Calculated properties

- Pt2Pb3 [P-3m1], on the lattice of Pt2In3: GGA-PBEsol density of states within about 0.2 eV of the Fermi energy 0.423 states/eV per atom
- PbTiH4 [R-3m]: HISS lowest ω_opt(Γ) (< 0 if imaginary) -459.9 cm⁻¹
- In2Si [No. 225]: WC atomic volume 24 Å^3/atom
- Sn2GaEu3Sb [No. 64]: PBE+U maximum atom-resolved spin moment 6.760 μ_B
- RnF3 [No. 14]: rVV10 atomic volume 19 Å^3/atom
- PdKCsSi2 [No. 156], with the lattice vectors of CsRbPdSi2: DFT-LDA c33 174.1 GPa, c44 1.37 GPa, Poisson's ratio (Voigt–Reuss–Hill average) 0.310
- Bi3CoMn [No. 65]: MACE-MPA-0 (machine-learned potential) (remark: without LO-TO splitting) highest phonon wavenumber at q = 0 (without LO–TO splitting) 189 cm⁻¹
- Co6RhPt3 [No. 156]: HSE atomic volume 13 Å^3/atom
- HfCuGa2 [Cmcm]: PET-MAD-S 1.6 (machine-learned potential) lowest ω_opt(Γ) (< 0 if imaginary) 79.27 cm⁻¹
- AlSCl [No. 160]: r2SCAN+rVV10 strong-absorption edge at α = 10 × 10⁴ cm⁻¹ 5.525 eV, reflectivity R(λ = 589 nm) 11.71 %, RI at 589 nm 2.040, imaginary part of the refractive index at 589 nm 0.000, RI at 193 nm 3.150, imaginary part of the refractive index at 193 nm 1.187
- LaFCl2 [No. 160], uniaxial [1-100] strain of +1%: B3LYP computed bandgap 6.3 eV
- Al3NiOs2U3 [No. 189]: GGA-PBEsol calculated density 12.98 g/cm^3, mean nearest-neighbour (NN) spacing 2.660 Å, lattice parameter a 6.833 Å, cell parameter along the c axis 3.904 Å, average Os-site bond length (9 nearest neighbors) 2.784 Å
- ZrHfZn2N4 [No. 10]: GGA-PBEsol Hill shear modulus 50.85 GPa, aggregate Young's modulus Y (VRH) 141.0 GPa, Poisson's ratio (Voigt–Reuss–Hill average) 0.386, longitudinal sound speed in the polycrystalline material 5.655 km s⁻¹, S-wave velocity of the polycrystalline material 2.434 km s⁻¹
- SrPtPb [P63/mmc]: r²SCAN atomic volume 27 Å^3/atom
- Ni2B [No. 194]: GGA-PBEsol lowest ω_opt(Γ) (< 0 if imaginary) 83.41 cm⁻¹
- Pt4ScSr3 [No. 123]: GGA-PBEsol atomic volume 22 Å^3/atom
- Cd4GeSiO8 [No. 10]: LAK computed lowest direct bandgap 1.666 eV
- GaHf4C2Te [No. 187]: GGA-PBEsol atomic volume 17 Å^3/atom
- NiCo [No. 221]: MEAM (force field) energy relative to the P4/mmm phase 133.3 meV per atom
- Ge4Si3C [No. 160], ε_biax = +3% in the (11-20) plane, all other strains zero: r²SCAN density of states within about 0.2 eV of the Fermi energy 0.056 states/eV per atom, strain-induced change in total energy 22.79 meV per atom, mean biaxial stress (tension positive) 6.072 GPa
- Al2GaInBSb5 [No. 8]: HSE lattice parameter a 22.33 Å, lattice constant b 4.246 Å, cell parameter along the c axis 6.056 Å, calculated density 5.152 g/cm^3, mean nearest-neighbour (NN) spacing 2.531 Å, angle β between the conventional lattice vectors a and c 105.6 °
- TiIr [P4/mmm], +5.4% shear strain between [001] and [100]: N12 density of states within about 0.2 eV of the Fermi energy 0.992 states/eV per atom, average electron speed at the Fermi level 4.232 10⁵ m/s, strain-induced change in total energy 9.272 meV per atom, shear stress τ 3.860 GPa
- Cd5BeS4Te2 [No. 156]: PBEsol0 computed lowest direct bandgap 1.243 eV
- TiCr2HfN2 [No. 6], strained +1.5% in shear between [100] and [010]: GGA-PBEsol density of states within about 0.2 eV of the Fermi energy 0.686 states/eV per atom, spin polarization near the Fermi level -10.67 %, maximum atom-resolved spin moment 0.643 μ_B, strain-induced change in total energy 1.012 meV per atom, shear stress τ 1.929 GPa